Simulation summary

monoclinic TiRh2Al5 [Cm, No. 8] (+0.8% uniaxial strain parallel to [001]) was studied in r²SCAN, where its volume equals 14.9 Å³ per atom.